DFT results

ZnInAlTe2Se2 (P1)
functional: r²SCAN+rVV10
Zn phonon band center: 137 1/cm
In phonon band center: 121 1/cm
Al phonon band center: 295 1/cm
Te phonon band center: 109 1/cm
Se phonon band center: 144 1/cm